Simulation summary

- YNiMn (Pmma): r²SCAN D(E) averaged from about 0.2 eV below to about 0.2 eV above E$_{F}$ 1.152 states/eV per atom
- Zn$_{5}$S$_{2}$Se$_{2}$Te (C2/m): r²SCAN D(E) averaged from about 0.2 eV below to about 0.2 eV above E$_{F}$ 0.095 states/eV per atom
- TiNb2Al (P42/mmc), on the lattice of TiNb2Sn: AM05 D(E) averaged from about 0.2 eV below to about 0.2 eV above E$_{F}$ 1.535 states/eV per atom
- PdIn2F5 (P4/mmm), +1% biaxial strain in the (001) plane: LAK D(E) averaged from about 0.2 eV below to about 0.2 eV above E$_{F}$ 0.067 states/eV per atom
- lanthanum polonide (Fm$\bar{3}$m): HSE D(E) averaged from about 0.2 eV below to about 0.2 eV above E$_{F}$ 0.606 states/eV per atom, mean Fermi speed 7.951 10⁵ m/s
- Nb$_{7}$Mo (P4/mmm), +1.5% biaxial strain in the (110) plane, other dimensions held: r²SCAN D(E) averaged from about 0.2 eV below to about 0.2 eV above E$_{F}$ 1.325 states/eV per atom, avg. in-plane stress (+ = tension) 5.352 GPa
- Co2AgGe4 (R-3m): LAK D(E) averaged from about 0.2 eV below to about 0.2 eV above E$_{F}$ 0.406 states/eV per atom
- fcc ruthenium: LDA D(E) averaged from about 0.2 eV below to about 0.2 eV above E$_{F}$ 1.067 states/eV per atom, mean Fermi speed 6.840 10⁵ m/s
- Ti$_{2}$Cr$_{2}$C$_{3}$ (R3m): mBEEF D(E) averaged from about 0.2 eV below to about 0.2 eV above E$_{F}$ 0.644 states/eV per atom, spin polarization near the Fermi level 15.31 %, maximum local spin moment 1.865 μ_B
- Pb2W2N5 (C2/m): vdW-DF-cx D(E) averaged from about 0.2 eV below to about 0.2 eV above E$_{F}$ 0.369 states/eV per atom
- tin dioxide (Fm$\bar{3}$m), on the lattice of PbO2: TM D(E) averaged from about 0.2 eV below to about 0.2 eV above E$_{F}$ 0.306 states/eV per atom, mean Fermi speed 1.605 10⁵ m/s
- MgZrZn (P4/nmm), +3% shear strain between [100] and [001]: HSE D(E) averaged from about 0.2 eV below to about 0.2 eV above E$_{F}$ 0.493 states/eV per atom, E$_{strained}$ − E$_{unstrained}$ 3.854 meV per atom, shearing stress (τ) 2.075 GPa
- LuTe (P-6m2): HISS D(E) averaged from about 0.2 eV below to about 0.2 eV above E$_{F}$ 0.832 states/eV per atom, mean Fermi speed 4.558 10⁵ m/s
- V$_{5}$Te$_{4}$ (I4/m): r²SCAN (remark: doubtful: the cells may be in different spin or electronic states, so their differences needn't come from the stated change) D(E) averaged from about 0.2 eV below to about 0.2 eV above E$_{F}$ 0.476 states/eV per atom, spin polarization near the Fermi level -33.16 %, maximum local spin moment 0.303 μ_B
- SrCd$_{3}$Al$_{2}$ (P6/mmm): HSE D(E) averaged from about 0.2 eV below to about 0.2 eV above E$_{F}$ 0.280 states/eV per atom, Voigt–Reuss–Hill shear modulus 24.62 GPa, VRH Young's modulus 62.69 GPa, elastic constant C$_{11}$ 78.59 GPa, elastic constant C$_{12}$ 28.02 GPa, elastic constant C$_{13}$ 24.77 GPa
- Rh$_{4}$Fe (R$\bar{3}$m), at 8 GPa: GGA-PBEsol D(E) averaged from about 0.2 eV below to about 0.2 eV above E$_{F}$ 1.254 states/eV per atom, spin polarization near the Fermi level -2.18 %, maximum local spin moment 2.446 μ_B
- AuPd$_{4}$In (Cmmm): PBEsol+SOC D(E) averaged from about 0.2 eV below to about 0.2 eV above E$_{F}$ 0.451 states/eV per atom
- Nb$_{5}$Ru (P4/mmm): SCAN D(E) averaged from about 0.2 eV below to about 0.2 eV above E$_{F}$ 0.727 states/eV per atom
- LiTi3O6 (Cm): r²SCAN D(E) averaged from about 0.2 eV below to about 0.2 eV above E$_{F}$ 0.341 states/eV per atom, spin polarization near the Fermi level 94.66 %, maximum local spin moment 0.397 μ_B
- LaPdAuSn2 (P4/nmm), +0.75% uniaxial strain along [110]: vdW-DF-C09 D(E) averaged from about 0.2 eV below to about 0.2 eV above E$_{F}$ 0.407 states/eV per atom, E$_{strained}$ − E$_{unstrained}$ 0.306 meV per atom, uniaxial stress σ (positive in tension) 0.531 GPa
- Pb2ZnSeTe2 (I4/mmm): GGA-PBEsol D(E) averaged from about 0.2 eV below to about 0.2 eV above E$_{F}$ 0.155 states/eV per atom
- YFe$_{2}$NiGa$_{4}$ (R$\bar{3}$m): LDA D(E) averaged from about 0.2 eV below to about 0.2 eV above E$_{F}$ 1.022 states/eV per atom, spin polarization near the Fermi level -47.20 %, maximum local spin moment 1.558 μ_B
- Tl$_{3}$GaAlSb$_{5}$ (Imm2), +1.6% biaxial strain in the (010) plane, other dimensions held: r²SCAN D(E) averaged from about 0.2 eV below to about 0.2 eV above E$_{F}$ 0.053 states/eV per atom, E$_{strained}$ − E$_{unstrained}$ 5.071 meV per atom, avg. in-plane stress (+ = tension) 1.459 GPa
- Nb$_{2}$MoNi (P4/mmm): PBEsol+SOC D(E) averaged from about 0.2 eV below to about 0.2 eV above E$_{F}$ 1.003 states/eV per atom